Simulation summary

Compound; Symmetry; System; Method; Calculated HOMO-LUMO energy gap ΔEHL [eV]
InGa2As3; Pmm2; Al substituting for Ga (site 1 of 3), 1 in 8; DFT-PBEsol; 0.088